1. tetragonal AgCuGa4 (space group P4/mmm): MACE-MPA-0 (machine-learned potential) (remark: without LO-TO splitting) top optical phonon 182 cm-1